- clean Cu2O(111) surface, N atom (in C6H16NSi; bonded to 2 C and Si, and to Cu of the surface) of reacted SiH3(NiPr2) (split into C6H16NSi (on Cu and O) and H (on Cu)), coverage 0.81 per nm²: r²SCAN ΔSCF on r²SCAN+rVV10 geometries (remark: not checked against measurements; another termination may be more stable; the surface is metastable, as it has a lower form; includes a rearrangement of the slab; other products may be lower) N 1s binding energy shift relative to N bonded to 2 C and Si in gas-phase SiH3(NiPr2) 0.95 eV, initial-state N 1s CLS vs. N bonded to 2 C and Si in gas-phase SiH3(NiPr2) 2.83 eV, ΔE_FS(N 1s) vs. N(2 C, Si) in SiH3(NiPr2)(g) -1.88 eV
- clean Al(111) surface, N atom (bonded to O, and to 3 Al of the surface) of intact adsorbed NO, coverage 0.91 per nm²: RPBE ΔSCF on r²SCAN+rVV10 geometries (remark: not checked against measurements; at best metastable, as a reacted form is lower) work-function-corrected N 1s binding energy shift vs. N with 3 bonded H neighbours in NH3 vapour (Φ of the adsorbate-free surface added) -4.00 eV
- OH-terminated amorphous Al2O3 (7.2 OH nm⁻²), N atom (in a molecule with no bond to the surface; bonded to 3 Si) of intact adsorbed trisilylamine, coverage 0.90 per nm²: r²SCAN ΔSCF on r²SCAN+rVV10 geometries (remark: not checked against measurements; one small patch, and a learned potential made the glass; the surface is metastable, as it has a lower form) N 1s core-level shift with respect to N bound to 3 Si atoms in gaseous SiH3(NSi2H6) -1.26 eV, initial-state contribution to the N 1s core-level shift relative to N bonded to 3 Si in gas-phase SiH3(NSi2H6) -0.40 eV, final-state relaxation contribution to the N 1s chemical shift from nitrogen bonded to 3 silicon atoms in the free SiH3(NSi2H6) molecule -0.86 eV
- clean AlN(10-10) surface, surface N atom (bonded to 3 Al, and to Hf of the adsorbate; 0.1 Å above the adsorbate-free surface's top heavy atom) beside adsorbed HfCp(NMe2)3 (with a ligand detached from its metal), coverage 0.59 per nm²: r²SCAN ΔSCF on r²SCAN+rVV10 geometries (remark: its lab check passed, but had no case like this; partly dissociated, with a bond stretched by over 18%; at best metastable, as a reacted form is lower) N 1s core-level shift with respect to the substrate line -0.33 eV, initial-state contribution to the N 1s core-level shift relative to the substrate peak -0.18 eV, final-state contribution to the N 1s core-level shift relative to the substrate peak -0.15 eV
- 2×1-reconstructed Ge(100) slab with both atoms of every dimer singly H-terminated, N atom (in C9H17N2Zr; bonded to 2 C and Zr; one of 2 alike) of the adsorbed product of the step Ge-H* + ZrCp(NMe2)3 → Ge-Zr(C5H5)(NMe2)2* + HNMe2, coverage 0.78 per nm²: PBEsol ΔSCF on r²SCAN+rVV10 geometries (remark: not checked against measurements; the product may have lower forms) N 1s CLS relative to gas-phase ZrCp(NMe2)3 reference (N bonded to 2 C and Zr, mean over 3 atoms) -0.13 eV
- bare W(110), N atom (bonded to 2 C and Zr) of intact adsorbed ZrCp(NMe2)3, coverage 0.88 per nm²: r²SCAN ΔSCF on r²SCAN+rVV10 geometries (remark: not checked against measurements; partly dissociated, with a bond stretched by over 18%; the hole is probably overscreened in this small cell; a charge-transfer final state, so the main line may lie higher) core-level N 1s binding-energy shift (relative to N bonded to 2 C and Zr in gaseous ZrCp(NMe2)3, a mean over 3 such atoms, after adding the adsorbate-free surface's work function) 0.13 eV, final-state (screening) part of the N 1s shift (relative to N bonded to 2 C and Zr in gaseous ZrCp(NMe2)3, a mean over 3 such atoms, after adding the adsorbate-free surface's work function) -1.64 eV
- Si(100)-(2×1), with one F on each dimer atom, N atom (in C2H6N; bonded to 2 C, and to Si of the surface) of reacted Ta(NMe2)5 (split into C8H24FN4Ta (with F from the slab, with no bond to the surface) and C2H6N (on Si)), coverage 0.85 per nm²: HSE06 ΔSCF on r²SCAN+rVV10 geometries (remark: not checked against measurements; other products may be lower) N 1s core-level shift referenced to N with 2 C neighbours and one Ta neighbour in Ta(NMe2)5 vapour, averaged over 5 such atoms 1.14 eV
- fluorinated m-HfO2(-111) at a coverage of 18.3 F atoms nm⁻², N atom (bonded to 2 C and Hf; one of 2 alike) of intact adsorbed HfCp(NMe2)3, coverage 0.76 per nm²: r²SCAN ΔSCF on r²SCAN+rVV10 geometries (remark: not checked against measurements; the surface is metastable, as it has a lower form; a bond of the surface opens) N 1s core-level shift (CLS) vs. N bonded to 2 C and Hf in gas-phase CpHf(NMe2)3, averaged over 3 such atoms 1.31 eV, initial-state N 1s chemical shift relative to N bonded to 2 C and Hf in gaseous HfCp(NMe2)3, averaged over 3 such sites 2.12 eV, final-state (screening) part of the N 1s shift relative to N bonded to 2 C and Hf in gaseous HfCp(NMe2)3, a mean over 3 such atoms -0.81 eV
- Si3N4 on the polar planes of GaN, N atom (bonded to 4 Ga at 1.91 to 2.00 Å; 2.4 Å from the defect's centre; 3.2 Å into the GaN from the interface at the N face (000-1) of GaN) at interstitial H (charge -1; 4.6 Å into the GaN from the interface at the N face (000-1) of GaN) in a stack: PBEsol ΔSCF on HSE06 geometries (remark: atoms' shifts narrowly missed their lab check; one small model of the interface) N 1s BE shift vs. the same atom without the defect -0.82 eV, initial-state N 1s binding energy shift relative to the same atom in the defect-free structure -0.78 eV, screening part of the defect-induced N 1s core-level shift (same atom, with vs. without the defect) -0.04 eV
- Ir(111) surface with a 1/4 ML (2×2) oxygen overlayer in fcc hollow sites, N atom (bonded to 2 C and Si, and to Ir of the surface) of intact adsorbed SiH3(NMe2), coverage 0.98 per nm²: PBEsol ΔSCF on r²SCAN+rVV10 geometries (remark: not checked against measurements; at best metastable, as a reacted form is lower) core-level N 1s binding-energy shift (relative to N bonded to 2 C and Si in gaseous SiH3(NMe2), after adding the adsorbate-free surface's work function) 0.48 eV
- α-cristobalite SiO2 (101) with silanol number α_OH = 4.9 nm⁻² (single silanols), N atom (in C6H19N3OTa; bonded to 2 C and Ta; N-C 1.45 to 1.46 Å, N-Ta 2.00 Å) of the adsorbed product of the step O-Ta(NMe2)4* + H2O → O-Ta(NMe2)3(OH)* + HNMe2 (earlier: Ta(NMe2)5 binds at O-H and loses NMe2 as HNMe2), coverage 0.61 per nm²: r²SCAN ΔSCF on r²SCAN+rVV10 geometries (remark: not checked against measurements; the product may have lower forms) N 1s core-level shift referenced to N with 2 C neighbours and one Ta neighbour in Ta(NMe2)5 vapour, averaged over 5 such atoms 0.72 eV, ΔBE_initial(N 1s) vs. N bonded to 2 C and Ta in gas-phase Ta(NMe2)5, 5-atom mean 1.23 eV, final-state contribution to the N 1s core-level shift vs. N bonded to 2 C and Ta in gas-phase Ta(NMe2)5, averaged over 5 such atoms -0.51 eV
- OH-terminated β-Ga2O3(010) with 5.8 terminal and 5.8 bridging hydroxyls per nm², N atom (in C8H26HfN4; bonded to 2 C and Hf; one of 2 alike) of reacted Hf(NMe2)4 (turned into C8H26HfN4 (with H2 from the slab, on O)), coverage 0.73 per nm²: HSE06 ΔSCF on r²SCAN+rVV10 geometries (remark: not checked against measurements; other products may be lower) core-level shift (CLS) of N 1s referenced to the N atom with 2 C and one Hf as nearest neighbors in an isolated Hf(NMe2)4 molecule -0.08 eV
- Si2N2O-covered Si(001), N atom (bonded to 3 Si at 1.74 to 1.80 Å; 1.5 Å from the defect's centre; 4.6 Å into the amorphous Si2N2O from the interface) at an N vacancy (charge +1; 4.6 Å into the amorphous Si2N2O from the interface) in a stack: r²SCAN ΔSCF on HSE06 geometries (remark: atoms' shifts narrowly missed their lab check; one small model of the interface) N 1s BE shift vs. the same atom without the defect 1.10 eV
- rhombohedral AlLaO3, N_O–V_O pair, charge -1, atom: N with 2 Al at 1.89 to 1.91 Å and 4 La at 2.51 to 2.71 Å, part of the defect: HSE06 ΔSCF on r²SCAN geometries (remark: such values missed their lab check) N 1s core-level binding energy shift relative to substitutional N on the O site in charge state -1 0.09 eV
- hydroxylated wurtzite ZnO(0001), with 5.6 bridging OH per nm², N atom (in C8H24N4Ta; bonded to 2 C and Ta; N-C 1.45 Å, N-Ta 2.03 Å) of the adsorbed product of the step O-H* + Ta(NMe2)5 → O-Ta(NMe2)4* + HNMe2, coverage 0.92 per nm²: r²SCAN ΔSCF on r²SCAN+rVV10 geometries (remark: not checked against measurements; the slab has an unscreened polarization field; the product may have lower forms) N 1s core-level shift referenced to N with 2 C neighbours and one Ta neighbour in Ta(NMe2)5 vapour, averaged over 5 such atoms -2.19 eV, ΔBE_initial(N 1s) vs. N bonded to 2 C and Ta in gas-phase Ta(NMe2)5, 5-atom mean -1.27 eV, final-state contribution to the N 1s core-level shift vs. N bonded to 2 C and Ta in gas-phase Ta(NMe2)5, averaged over 5 such atoms -0.92 eV
- Si4O5N2-covered Si(001), N atom (bonded to 3 Si at 1.72 to 1.76 Å; 3.4 Å from the defect's centre; 3.9 Å into the amorphous Si4O5N2 from the interface) at an N dangling bond (backed by two Si) with added F (charge 0; 3.7 Å into the amorphous Si4O5N2 from the interface) in a stack: PBEsol ΔSCF on HSE06 geometries (remark: atoms' shifts narrowly missed their lab check; one small model of the interface) N 1s CLS vs. mean BE inside defect-free a-Si4O5N2 0.12 eV, N 1s core-level shift in the initial-state approximation, relative to the average for atoms inside the amorphous Si4O5N2 in the absence of the defect 0.34 eV, final-state term in ΔE_B(N 1s), taking the interior mean of the defect-free amorphous Si4O5N2 as zero -0.22 eV
- monoclinic HfO2(010) between TiN(001) electrodes, N atom (bonded to 6 Ti at 2.02 to 2.15 Å; 3.0 Å from the defect's centre; 2.1 Å into the electrode from the electrode's outer plane) at C on N's site (in the electrode's outer plane) in a stack: PBEsol ΔSCF on r²SCAN geometries (remark: atoms' shifts narrowly missed their lab check; one small model of the interface; the stack has a lower, rebuilt form) N 1s BE shift vs. the same atom without the defect -0.06 eV, initial-state N 1s binding energy shift relative to the same atom in the defect-free structure -0.06 eV, screening part of the defect-induced N 1s core-level shift (same atom, with vs. without the defect) 0.00 eV
- clean InP(110) surface, N atom (bonded to 2 C and Hf; one of 2 alike) of intact adsorbed Hf(NMe2)4, coverage 0.68 per nm²: HSE06 ΔSCF on r²SCAN+rVV10 geometries (remark: not checked against measurements) core-level shift (CLS) of N 1s referenced to the N atom with 2 C and one Hf as nearest neighbors in an isolated Hf(NMe2)4 molecule -0.12 eV
- beta-Si3N4, C_Si–Hf_Si pair, charge 0, atom: N with 1 C at 1.35 Å, 1 Si at 1.72 Å and 1 Hf at 2.04 Å, 1.3 Å from the defect: HSE06 ΔSCF on r²SCAN geometries (remark: such values missed their lab check) N 1s BE shift referenced to the same crystallographic site in the pristine host 0.27 eV, N 1s core-level binding energy shift relative to the average over N sites in the perfect crystal -0.03 eV
- clean Cu(111) surface, N atom (in C2H6N; bonded to 2 C, and to 2 Cu of the surface) of reacted Sn(NMe2)4 (split into C6H18N3Sn (on Cu) and C2H6N (on Cu)), coverage 0.67 per nm²: PBEsol ΔSCF on r²SCAN+rVV10 geometries (remark: not checked against measurements; other products may be lower) work-function-corrected N 1s binding energy shift (adsorbate-free surface Φ added) from N bonded to 2 C and Sn in tetrakis(dimethylamido)tin(IV) vapour -0.77 eV
- GaN, B_Ga–Sc_Ga pair, charge 0, atom: N with 1 B at 1.61 Å, 2 Ga at 1.98 Å and 1 Sc at 2.10 Å, 1.6 Å from the defect: HSE06 ΔSCF on r²SCAN geometries (remark: such values missed their lab check) N 1s core-level shift relative to the perfect crystal -0.25 eV
- Si3N4-covered Si(001), N atom (bonded to 3 Si at 1.77 to 1.81 Å; 1.5 Å from the defect's centre; 1.9 Å into the Si from the interface) at a Si vacancy (charge 0; 2.5 Å into the Si from the interface) in a stack: PBEsol ΔSCF on HSE06 geometries (remark: atoms' shifts narrowly missed their lab check; one small model of the interface; atoms move off their sites) N 1s BE shift vs. the same atom without the defect -0.14 eV, initial-state N 1s binding energy shift relative to the same atom in the defect-free structure 0.40 eV, screening part of the defect-induced N 1s core-level shift (same atom, with vs. without the defect) -0.54 eV
- bare C54-TiSi2(001), N atom (in C6H18N3Ti; bonded to 2 C and Ti, and to Ti of the surface; one of 2 alike) of reacted TiCp(NMe2)3 (split into C6H18N3Ti (on Si and Ti) and C5H5 (on Ti)), coverage 0.64 per nm²: PBEsol ΔSCF on r²SCAN+rVV10 geometries (remark: not checked against measurements; the thin slab distorts; the surface is metastable, as it has a lower form; other products may be lower) core-level N 1s binding-energy shift (relative to N bonded to 2 C and Ti in gaseous TiCp(NMe2)3, after adding the adsorbate-free surface's work function) -0.64 eV
- GaAs, N_As–Zn_Ga pair, charge -1, atom: N with 3 Ga at 2.02 Å and 1 Zn at 2.12 Å, part of the defect: PBEsol ΔSCF on r²SCAN geometries (remark: such values missed their lab check; one k-point can split like atoms by about 0.3 eV) N 1s core-level binding energy shift relative to substitutional N on the As site in charge state 0 -0.46 eV